{"formula": "hexagonal Ga2S3", "sg": "P61", "xc": "r2SCAN meta-GGA", "rms vibrational amplitude of gallium along a single axis at T = 0 K [Å]": 0.044, "rms vibrational amplitude of sulfur along a single axis at T = 0 K [Å]": 0.053}
{"formula": "3R-Nb2CS2", "xc": "r2SCAN+rVV10", "rms vibrational amplitude of niobium along a single axis at T = 0 K [Å]": 0.034, "rms vibrational amplitude of carbon along a single axis at T = 0 K [Å]": 0.052, "rms vibrational amplitude of sulfur along a single axis at T = 0 K [Å]": 0.045}
{"formula": "rhombohedral GaSiTe", "sg": "R-3m", "xc": "r2SCAN+rVV10", "rms vibrational amplitude of gallium along a single axis at T = 0 K [Å]": 0.045, "rms vibrational amplitude of silicon along a single axis at T = 0 K [Å]": 0.051, "rms vibrational amplitude of tellurium along a single axis at T = 0 K [Å]": 0.040}
{"formula": "ZnNiF4", "sg": "Cmmm", "xc": "r2SCAN+U", "rms vibrational amplitude of zinc along a single axis at T = 0 K [Å]": 0.041, "rms vibrational amplitude of nickel along a single axis at T = 0 K [Å]": 0.040, "rms vibrational amplitude of fluorine along a single axis at T = 0 K [Å]": 0.061}
{"formula": "orthorhombic MgCs2Cl4", "sg": "Pnma", "xc": "r2SCAN+rVV10", "rms vibrational amplitude of cesium along a single axis at T = 0 K [Å]": 0.055, "rms vibrational amplitude of magnesium along a single axis at T = 0 K [Å]": 0.062, "rms vibrational amplitude of chlorine along a single axis at T = 0 K [Å]": 0.075}
{"formula": "Ag2BeSnS4", "sg": "I-4", "xc": "r2SCAN meta-GGA", "rms vibrational amplitude of silver along a single axis at T = 0 K [Å]": 0.054, "rms vibrational amplitude of beryllium along a single axis at T = 0 K [Å]": 0.071, "rms vibrational amplitude of tin along a single axis at T = 0 K [Å]": 0.039, "rms vibrational amplitude of sulfur along a single axis at T = 0 K [Å]": 0.053}
{"formula": "monoclinic TaS3", "sg": "C2/m", "xc": "r2SCAN+rVV10", "rms vibrational amplitude of tantalum along a single axis at T = 0 K [Å]": 0.030, "rms vibrational amplitude of sulfur along a single axis at T = 0 K [Å]": 0.048}
{"formula": "trigonal AlBaGeH", "sg": "P3m1", "xc": "r2SCAN meta-GGA", "rms vibrational amplitude of barium along a single axis at T = 0 K [Å]": 0.039, "rms vibrational amplitude of aluminum along a single axis at T = 0 K [Å]": 0.053, "rms vibrational amplitude of germanium along a single axis at T = 0 K [Å]": 0.044, "rms vibrational amplitude of hydrogen along a single axis at T = 0 K [Å]": 0.134}
{"formula": "cubic GaVCo2", "sg": "Fm-3m", "xc": "r2SCAN meta-GGA", "rms vibrational amplitude of cobalt along a single axis at T = 0 K [Å]": 0.039, "rms vibrational amplitude of vanadium along a single axis at T = 0 K [Å]": 0.038, "rms vibrational amplitude of gallium along a single axis at T = 0 K [Å]": 0.037}
{"formula": "Mo2C", "sg": "P-3m1", "xc": "r2SCAN meta-GGA", "rms vibrational amplitude of molybdenum along a single axis at T = 0 K [Å]": 0.031, "rms vibrational amplitude of carbon along a single axis at T = 0 K [Å]": 0.051}
{"formula": "sulvanite VCu3S4", "sg": "P-43m", "xc": "r2SCAN meta-GGA", "rms vibrational amplitude of copper along a single axis at T = 0 K [Å]": 0.049, "rms vibrational amplitude of vanadium along a single axis at T = 0 K [Å]": 0.039, "rms vibrational amplitude of sulfur along a single axis at T = 0 K [Å]": 0.049}
{"formula": "monoclinic ReO2F3", "sg": "P21/c", "xc": "r2SCAN+rVV10", "rms vibrational amplitude of rhenium along a single axis at T = 0 K [Å]": 0.034, "rms vibrational amplitude of oxygen along a single axis at T = 0 K [Å]": 0.066, "rms vibrational amplitude of fluorine along a single axis at T = 0 K [Å]": 0.065}
{"formula": "Sr2Bi2O2Se3", "sg": "C2/m", "xc": "r2SCAN meta-GGA", "rms vibrational amplitude of strontium along a single axis at T = 0 K [Å]": 0.044, "rms vibrational amplitude of bismuth along a single axis at T = 0 K [Å]": 0.035, "rms vibrational amplitude of oxygen along a single axis at T = 0 K [Å]": 0.059, "rms vibrational amplitude of selenium along a single axis at T = 0 K [Å]": 0.048}
{"formula": "orthorhombic FeTaSi", "sg": "Pnma", "xc": "r2SCAN meta-GGA", "rms vibrational amplitude of tantalum along a single axis at T = 0 K [Å]": 0.028, "rms vibrational amplitude of iron along a single axis at T = 0 K [Å]": 0.039, "rms vibrational amplitude of silicon along a single axis at T = 0 K [Å]": 0.043}
{"formula": "trigonal Pt2AgSe3", "sg": "P-3m1", "xc": "r2SCAN meta-GGA", "rms vibrational amplitude of silver along a single axis at T = 0 K [Å]": 0.047, "rms vibrational amplitude of platinum along a single axis at T = 0 K [Å]": 0.032, "rms vibrational amplitude of selenium along a single axis at T = 0 K [Å]": 0.040}
{"formula": "cubic CdRuY4", "sg": "F-43m", "xc": "r2SCAN meta-GGA", "rms vibrational amplitude of yttrium along a single axis at T = 0 K [Å]": 0.044, "rms vibrational amplitude of ruthenium along a single axis at T = 0 K [Å]": 0.046, "rms vibrational amplitude of cadmium along a single axis at T = 0 K [Å]": 0.043}